Simulation summary

PbGe2Si3C6 (space group P31m, trigonal) | GGA-PBE | average electron effective mass 0.40 m₀
ordered In0.8Ga0.2P (space group R3m, rhombohedral) | GGA-PBEsol | average electron effective mass 0.06 m₀
Sc3Ga5BAl3N12 (space group P31m, trigonal) | r²SCAN | average electron effective mass 0.28 m₀
rhombohedral dibismuth triselenide (space group R-3m, rhombohedral) | LDA (remark: doubtful: the gap is so narrow that the bands may be inverted) | average electron effective mass 0.11 m₀; vs experiment: electron mass 0.15 m_e (trigonal, density-of-states)
HfTiS4 (space group P2/m) | r2SCAN+D3(BJ) (remark: doubtful) | average electron effective mass 0.65 m₀
Sb2OTe2 (space group C2/m), sheet, 1 layer | PBE+D3(BJ) | average electron effective mass 0.78 m₀
GaBP2 (space group R3m) | LDA | average electron effective mass 0.31 m₀
Sr2Ca2SnGe (space group Pmn21) | GGA-PBEsol | average electron effective mass 0.21 m₀
ordered Na0.5Li0.5Ta0.5Nb0.5O3 (space group C2, monoclinic) | GGA-PBEsol (remark: doubtful) | average electron effective mass 2.95 m₀
ordered GeS0.5Se0.5 (space group P2_1/m, monoclinic), free-standing 2D crystal, 4 monolayers | rev-vdW-DF2 (remark: doubtful) | average electron effective mass 2.03 m₀
ordered Cs0.75Rb0.25H (space group Pm-3m, cubic) | PW91 | average electron effective mass 0.49 m₀
rhombohedral dibismuth tritelluride, free-standing 2D crystal, layer count 1 | LDA (VWN) | average electron effective mass 0.08 m₀